Simulation summary

Fe-Pt-Pd compound Fe4PtPd in F-43m, spins up-up-down-down / WC / density of states within about 0.2 eV of the Fermi energy 1.108 states/eV per atom / highest spin magnetic moment among all atomic sites 2.132 μ_B / energy relative to the FM-initialized state 194.5 meV per Fe atom
In3AlN2As2 in Pm / TASK / density of states within about 0.2 eV of the Fermi energy 0.022 states/eV per atom
Y-Pt-In-Ga compound Y2Pt4InGa in P-3m1 / OFR2 / density of states within about 0.2 eV of the Fermi energy 0.514 states/eV per atom
Ru-Al compound Ru7Al in Fm-3m / v2-sregTM / density of states within about 0.2 eV of the Fermi energy 1.143 states/eV per atom
Hf-Nb-Pt compound Hf3Nb3Pt2 in Pmm2, -4.5% uniaxial strain along [010], other dimensions held / AM05 / density of states within about 0.2 eV of the Fermi energy 0.632 states/eV per atom
TiNbNi2Zn2 in P-3m1, +1.5% biaxial strain in the (0001) plane / r2SCAN meta-GGA / density of states within about 0.2 eV of the Fermi energy 0.479 states/eV per atom / strain-induced change in total energy 6.179 meV per atom / mean in-plane stress σ∥ (positive = tensile) 5.176 GPa
V-Rh-Ga compound V5RhGa2 in P-4m2 / v2-sregTM / density of states within about 0.2 eV of the Fermi energy 0.635 states/eV per atom
RhCo4RuMoTa in Amm2, +3% uniaxial strain along [100], other dimensions held / r2SCAN meta-GGA / density of states within about 0.2 eV of the Fermi energy 0.746 states/eV per atom / strain-induced change in total energy 17.38 meV per atom / uniaxial stress (tension positive) 14.46 GPa